Simulation summary

crystalline Mo3Ti on amorphous ZrO2 with 7 O/nm² between them was studied in r2SCAN with HSE06 band edges (remark: a learned potential made the glass; doubtful), where its barrier height Φ_Bp equals 3.716 eV.